With r2SCAN shifted to the HSE06 gap, we obtain for SrInPuO6 (P-31c, #163) a refractive index at 589 nm (across c) of 2.26 and a refractive index at 589 nm (along c) of 2.11. Calculations on Li3Tl3MgCl8 (R-3m, #166) with r2SCAN+rVV10 shifted to the HSE06 gap yield a refractive index at 589 nm (across c) of 1.95 and a refractive index at 589 nm (along c) of 2.05. With r2SCAN shifted to the HSE06 gap+SOC, we obtain for PbMgSi2O6 (C2/c) a refractive index at 589 nm (at 22° from a) of 1.86, a refractive index at 589 nm (along b) of 1.88 and a refractive index at 589 nm (at 37° from c) of 1.94. Calculations on Pa3PuN7 (Cmcm) with r2SCAN shifted to the HSE06 gap yield a refractive index at 589 nm (along a) of 3.59, a refractive index at 589 nm (along b) of 3.73 and a refractive index at 589 nm (along c) of 3.96. Calculations on CuAuF5 (C2/c, #15) with r2SCAN+rVV10 shifted to the HSE06 gap yield a refractive index at 589 nm (at 32° from a) of 1.61, a refractive index at 589 nm (at 35° from c) of 1.87 and a refractive index at 589 nm (along b) of 1.88. Calculations on Cu2HfSe3 (C2/m) with r2SCAN shifted to the HSE06 gap yield a refractive index at 589 nm (at 16° from a) of 3.39, a refractive index at 589 nm (along b) of 3.45 and a refractive index at 589 nm (at 22° from c) of 3.66. Calculations on Zn3WN4 (I-42m, #121) with r2SCAN shifted to the HSE06 gap yield a refractive index at 589 nm (across c) of 2.60 and a refractive index at 589 nm (along c) of 2.62. Calculations on K3PaNb2O9 (P-3m1) with r2SCAN shifted to the HSE06 gap yield a refractive index at 589 nm (across c) of 2.21 and a refractive index at 589 nm (along c) of 2.20. Calculations on C14H19NO5S (P2_1, #4) with r2SCAN+rVV10 shifted to the HSE06 gap yield a refractive index at 589 nm (at 27° from c) of 1.59, a refractive index at 589 nm (along b) of 1.68 and a refractive index at 589 nm (at 29° from a) of 1.71. Calculations on BiInSe (Pnma, #62) with r2SCAN shifted to the HSE06 gap+SOC yield a refractive index at 589 nm (along a) of 4.21, a refractive index at 589 nm (along b) of 3.49 and a refractive index at 589 nm (along c) of 3.77. Calculations on LaAuO3 (P2_1/m, #11) with r2SCAN shifted to the HSE06 gap yield a refractive index at 589 nm (at 9° from a) of 2.09, a refractive index at 589 nm (nearly perpendicular to the ab plane) of 2.31 and a refractive index at 589 nm (along b) of 2.35. Calculations on BaRh4S8 (C2/m, #12) with r2SCAN shifted to the HSE06 gap yield a refractive index at 589 nm (at 57° from a) of 4.53, a refractive index at 589 nm (along b) of 4.59 and a refractive index at 589 nm (at 18° from c) of 4.72. Calculations on SnW(PO4)2 (C2/m, #12) with r2SCAN+U shifted to the HSE06 gap yield a refractive index at 589 nm (along b) of 1.98, a refractive index at 589 nm (at 34° from a) of 2.04 and a refractive index at 589 nm (at 36° from c) of 2.10. With r2SCAN shifted to the HSE06 gap+SOC, we obtain for Pb5(AsO4)3Cl (P6_3/m, #176) a refractive index at 589 nm (across c) of 2.17 and a refractive index at 589 nm (along c) of 2.19. Experiment gives Pb5(AsO4)3Cl (P63/m) a refractive index of 2.14 (mimetite, at 589 nm, in the basal plane) and a refractive index of 2.12 (mimetesite, single crystal, at 589 nm, along c). With r2SCAN+rVV10 shifted to the HSE06 gap, we obtain for ordered HfI1.5Br1.5 (P-62m, #189) a refractive index at 589 nm (across c) of 2.21 and a refractive index at 589 nm (along c) of 0.66. With r2SCAN shifted to the HSE06 gap, we obtain for Cs2NaPu3O12 (R-3m, #166) a refractive index at 589 nm (across c) of 2.44 and a refractive index at 589 nm (along c) of 2.07. With r2SCAN shifted to the HSE06 gap, we obtain for AgCu4(PO4)3 (C2/c, #15) a refractive index at 589 nm (at 5° from c) of 1.77, a refractive index at 589 nm (nearly perpendicular to the bc plane) of 2.04 and a refractive index at 589 nm (along b) of 2.08. With r2SCAN+rVV10 shifted to the HSE06 gap, we obtain for C18H14F4N2O2 (P-1, #2) a refractive index at 589 nm (at 60° from b) of 1.51, a refractive index at 589 nm (at 31° from a) of 1.88 and a refractive index at 589 nm (at 36° from b) of 1.95. With r2SCAN+U shifted to the HSE06 gap, we obtain for CeOF (R-3m, #166) a refractive index at 589 nm (across c) of 1.86 and a refractive index at 589 nm (along c) of 1.83. With r2SCAN shifted to the HSE06 gap, we obtain for Zn2InPN4 (Pmn2_1, #31) a refractive index at 589 nm (along a) of 2.31, a refractive index at 589 nm (along b) of 2.26 and a refractive index at 589 nm (along c) of 2.30. Calculations on Bi2CuAlS5 (Cmc21) with r2SCAN shifted to the HSE06 gap yield a refractive index at 589 nm (along a) of 3.41, a refractive index at 589 nm (along b) of 3.34 and a refractive index at 589 nm (along c) of 3.55. With r2SCAN+U shifted to the HSE06 gap, we obtain for CaMg14CoO16 (P4/mmm, #123) a refractive index at 589 nm (across c) of 1.74 and a refractive index at 589 nm (along c) of 1.76. With r2SCAN shifted to the HSE06 gap+SOC, we obtain for BiSnF5 (Cm, #8) a refractive index at 589 nm (at 10° from a) of 1.87, a refractive index at 589 nm (nearly perpendicular to the ab plane) of 1.91 and a refractive index at 589 nm (along b) of 1.94. With r2SCAN+U shifted to the HSE06 gap, we obtain for Sr3AcFe2O8 (Amm2, #38) a refractive index at 589 nm (along a) of 1.55, a refractive index at 589 nm (along b) of 1.65 and a refractive index at 589 nm (along c) of 2.59. With r2SCAN+rVV10 shifted to the HSE06 gap, we obtain for HgPSe2S (P-1, #2) a refractive index at 589 nm (at 15° from c) of 2.66, a refractive index at 589 nm (at 26° from b) of 2.92 and a refractive index at 589 nm (at 20° from a) of 3.19. Calculations on PbTa4O11 (R32) with r2SCAN shifted to the HSE06 gap yield a refractive index at 589 nm (across c) of 2.27 and a refractive index at 589 nm (along c) of 2.34. Calculations on Pb2CeCrO6 (P2_1/c, #14) with r2SCAN+U shifted to the HSE06 gap yield a refractive index at 589 nm (nearly perpendicular to the ab plane) of 2.40, a refractive index at 589 nm (at 3° from a) of 2.79 and a refractive index at 589 nm (along b) of 2.83. With r2SCAN shifted to the HSE06 gap, we obtain for YNbO4 (I4_1/amd, #141) a refractive index at 589 nm (across c) of 1.93 and a refractive index at 589 nm (along c) of 2.08. Calculations on Rb2SrUTe4 (P2/m, #10) with r2SCAN+rVV10 shifted to the HSE06 gap yield a refractive index at 589 nm (at 37° from c) of 2.37, a refractive index at 589 nm (at 19° from a) of 2.61 and a refractive index at 589 nm (along b) of 2.63. With r2SCAN shifted to the HSE06 gap+SOC, we obtain for LiCaBiCl6 (P-31c, #163) a refractive index at 589 nm (across c) of 2.03 and a refractive index at 589 nm (along c) of 1.99. Calculations on MgIn2Te4 (I-4, #82) with r2SCAN+rVV10 shifted to the HSE06 gap yield a refractive index at 589 nm (across c) of 3.31 and a refractive index at 589 nm (along c) of 3.28. Calculations on C6H12CuN2O4 (P2_1/c, #14) with r2SCAN+rVV10 shifted to the HSE06 gap yield a refractive index at 589 nm (at 43° from c) of 1.58, a refractive index at 589 nm (along b) of 1.61 and a refractive index at 589 nm (at 42° from a) of 1.74.